Calculated properties

PBEsol gives a Cu2Sb-type manganese aluminum germanide(100) slab (3.8 Å film) a mean nearest-neighbour distance of 2.498 Å, a geometric slab thickness excluding atomic radii of 2.621 Å and a minimum distance between any two atoms of 2.492 Å. r2SCAN predicts that a wurtzite magnesium monoxide(11-20) slab (13.2 Å film) has a mean nearest-neighbour distance of 1.943 Å, a geometric slab thickness excluding atomic radii of 11.45 Å and a minimum distance between any two atoms of 1.896 Å.